{"formula": "HfGe2N4", "sg": "I-42d", "xc": "r2SCAN", "remark": "doubtful: the cell and its end members may not have kept one structure", "ΔH_mix relative to Hf3N4 (I-43d) and Ge3N4 (I-43d) [meV/atom]": 72.85}
{"formula": "HfGe5N8", "sg": "I-4", "xc": "PBEsol", "remark": "doubtful: the cell and its end members may not have kept one structure", "ΔH_mix relative to Hf3N4 (I-43d) and Ge3N4 (I-43d) [meV/atom]": 88.39}